* beta-Ga$_{2}$O$_{3}$, As dopant on a Ga site (As$_{Ga}$), 6-coordinate Ga site, mean Ga–O bond length 2.00 Å, spin-only moments 1 μB (charge +1) and 0 μB (charge 0), charge +1 in a higher-lying local minimum: DD-r2SCAN (remark: one charge is never the lowest (negative U)) (+/0) donor level above the valence band 3.33 eV, (+/0) donor level below the conduction band 2.21 eV
* ordered Ga$_{0.5}$Al$_{0.5}$Sb in P-4m2, P dopant on a Ga site (P$_{Ga}$), ordered phase of the alloy: DFT-HSE06 (remark: a charge may not be stable; spin-orbit coupling matters here, and is left out) (2+/+) double donor level above the valence band 0.28 eV, (2+/+) double donor level below the conduction band 0.81 eV
* ordered Hf$_{0.5}$Zr$_{0.5}$O$_{2}$ in Pc, Ag dopant on a Hf site (Ag$_{Hf}$), spin-polarized, total moment 0 μB at charge state -1 and 1 μB at charge state -2: DFT-HSE06 (−/2−) double acceptor level above the valence band 1.77 eV, (−/2−) double acceptor level below the conduction band 3.84 eV
* Zn2SnO4 in P4122, Na on Zn's site, on the 4a site with 6 O neighbours at a mean 2.12 Å: DFT-HSE06 (remark: a lower state may be missing; a charge may not be stable; the carriers may be the host's own; the host's gap may be too narrow; not checked against measurements) (+/0) donor level above the valence band 0.46 eV, (+/0) donor level below the conduction band 2.85 eV
* zinc-blende GaP in F-43m, Pt dopant on a Ga site (Pt$_{Ga}$), spin-polarized, total moment 2 μB at charge state +1 and 3 μB at charge state 0: DFT-r2SCAN (remark: the spin is unsure; this method missed its lab check) (+/0) donor level above the valence band 0.20 eV, (+/0) donor level below the conduction band 1.65 eV
* hexagonal La$_{2}$O$_{3}$ in P-3m1, Co dopant on a La site (Co$_{La}$): r2SCAN with HSE06 band edges (remark: less sure for a partly filled d or f shell; r2SCAN misplaces the host's 4f levels; the carriers may be the host's own; a charge may not be stable; the host's gap may be too narrow; this method missed its lab check) (4+/3+) transition level above the valence band 0.69 eV, (4+/3+) transition level below the conduction band 4.60 eV
* β-Si$_{3}$N$_{4}$, P–Ge defect pair (P$_{Si}$–Ge$_{Si}$), spin-polarized, total moment 0 μB at charge state +1 and 1 μB at charge state 0: HISS (remark: one charge is never the lowest (negative U); this method missed its lab check) (+/0) donor level above the valence band 5.27 eV, (+/0) donor level below the conduction band 1.36 eV
* corundum (Al$_{2}$O$_{3}$), interstitial Pt atom (Pt$_{i}$), spin-polarized, total moment 0 μB at charge state +4 and 1 μB at charge state +3: DD-r2SCAN (remark: the same atoms are lower as another defect; an unsure charge correction) (4+/3+) transition level above the valence band 3.09 eV, (4+/3+) transition level below the conduction band 7.06 eV
* InGaZnO$_{4}$ in P2/m, vacancy–Al defect pair (V$_{Zn}$–Al$_{Ga}$), no cation disorder, net spin moment per supercell 1 μB in charge state +1 and 0 μB in charge state 0: HISS (remark: one charge is never the lowest (negative U); this method missed its lab check) (+/0) donor level above the valence band 1.83 eV, (+/0) donor level below the conduction band 2.21 eV
* wurtzite GaN, Zn–Al defect pair (Zn$_{Ga}$–Al$_{Ga}$), spin-polarized, total moment 1 μB at charge state 0 and 0 μB at charge state -1: DFT-r2SCAN (remark: depends on the cell's size; this method missed its lab check) (0/−) acceptor level above the valence band 0.16 eV, (0/−) acceptor level below the conduction band 2.20 eV
* ordered Ga$_{0.75}$Al$_{0.25}$P in P-43m, Ir dopant on a Ga site (Ir$_{Ga}$), ordered phase of the alloy: DFT-HSE06 (remark: spin-orbit coupling matters here, and is left out; less sure for a partly filled d or f shell; a lower state may be missing) (+/0) donor level above the valence band 0.68 eV, (+/0) donor level below the conduction band 1.60 eV, (0/−) acceptor level above the valence band 1.33 eV, (0/−) acceptor level below the conduction band 0.95 eV
* monoclinic HfO$_{2}$ in P2$_{1}$/c, W–S defect pair (W$_{Hf}$–S$_{O}$), lowest formation energy configuration for each q: DD-r2SCAN (remark: its two charges lie on unlike sites or axes; not checked against measurements) (2+/+) double donor level above the valence band 3.18 eV, linear pressure coefficient of ε(+2/+1) − E$_{VBM}$ 78 meV/GPa, pressure coefficient of the energy separation from the (+2/+1) level up to the CBM -70 meV/GPa
* c-Si, Pt–B defect pair (Pt$_{Si}$–B$_{Si}$), spin-polarized, total moment 0 μB at charge state +1 and 1 μB at charge state 0: DFT-HSE06 (+/0) donor level above the valence band 0.27 eV, (+/0) donor level below the conduction band 0.87 eV
* excess Ir atom in non-crystalline ZrO$_{2}$, lowest-energy site per supercell, averaged over supercells: DFT-r2SCAN (remark: not checked against measurements; a learned potential made the glass) (3+/+) transition level above the valence band 2.02 eV, (+/−) transition level above the valence band 2.71 eV
* Dy$_{2}$O$_{3}$ in Ia-3, interstitial Ru atom (Ru$_{i}$): G0W0@r2SCAN + r2SCAN relaxation energies (remark: a lower state may be missing; less sure for a partly filled d or f shell; the host's gap may be too narrow; not converged with the cell's size; not checked against measurements) (2+/+) double donor level above the valence band 3.73 eV
* bixbyite In2O3 in Ia-3, Br on O's site, net spin 0 μB at charge +3 and 1 μB at charge +2: DD-r2SCAN (remark: the host itself traps this carrier about as well) (3+/2+) triple donor level above the valence band 0.61 eV, (3+/2+) triple donor level below the conduction band 2.91 eV
* antimonselite (Sb$_{2}$Se$_{3}$), interstitial O atom (O$_{i}$): r2SCAN+rVV10 with HSE06 band edges (remark: a lower state may be missing) (2+/0) transition level above the valence band 0.32 eV, (2+/0) transition level below the conduction band 1.09 eV, (0/2−) transition level above the valence band 0.45 eV, (0/2−) transition level below the conduction band 0.96 eV
* ordered Ga$_{0.875}$Al$_{0.125}$As in F-43m, I dopant on an As site (I$_{As}$), ordered alloy, 16e site, first shell of 1 Al and 3 Ga atoms, mean neighbour distance 2.45 Å: DFT-HSE06 (remark: spin-orbit coupling matters here, and is left out) (2+/0) transition level above the valence band 1.42 eV, (2+/0) transition level below the conduction band 0.06 eV
* bixbyite Sc$_{2}$O$_{3}$, F dopant on an O site (F$_{O}$), spin-polarized, total moment 0 μB at charge state +1 and 1 μB at charge state 0: DFT-HSE06 (+/0) donor level above the valence band 5.28 eV, (+/0) donor level below the conduction band 0.43 eV
* substitutional As on the Ga site in freestanding GaS monolayer: r2SCAN+rVV10 (remark: such values missed their lab check) (0/−) acceptor level above the valence band 2.25 eV, (0/−) acceptor level below the conduction band 0.55 eV, (0/-1) transition level referenced to vacuum -4.24 eV, (−/2−) double acceptor level above the valence band 2.91 eV, (−/2−) double acceptor level below the conduction band -0.10 eV, (-1/-2) transition level referenced to vacuum -3.59 eV
* 4H-SiC, vacancy–Al defect pair (V$_{C}$–Al$_{Si}$), Si at the h site, C at the k site, total moment 0 μB for q = -1 and 1 μB for q = -2, metastable geometry for q = -1: DD-r2SCAN (remark: the spin is unsure) (−/2−) double acceptor level above the valence band 3.11 eV, (−/2−) double acceptor level below the conduction band 0.39 eV
* WO$_{3}$ in P2$_{1}$/c, Ir dopant on a W site (Ir$_{W}$): r2SCAN with HSE06 band edges (remark: spin-orbit coupling matters here, and is left out; less sure for a partly filled d or f shell; a charge may not be stable; the host's gap is unsure) (2+/+) double donor level above the valence band 1.09 eV, (2+/+) double donor level below the conduction band 2.01 eV, (+/0) donor level above the valence band 1.11 eV, (+/0) donor level below the conduction band 1.99 eV
* V_N–Bi_B pair in isolated 1L h-BN: r2SCAN+rVV10 (remark: such values missed their lab check) (+/0) donor level above the valence band 1.22 eV, (+1/0) transition level referenced to vacuum -4.82 eV, (0/−) acceptor level above the valence band 3.33 eV, (0/-1) transition level referenced to vacuum -2.72 eV
* alpha-quartz SiO$_{2}$ in P3$_{2}$21, As–Al defect pair (As$_{Si}$–Al$_{Si}$), spin-polarized, total moment 1 μB at charge state -1 and 0 μB at charge state -2: DFT-r2SCAN (remark: one charge is never the lowest (negative U); the pair isn't bound at some charges; this method missed its lab check) (−/2−) double acceptor level above the valence band 4.54 eV, (−/2−) double acceptor level below the conduction band 2.07 eV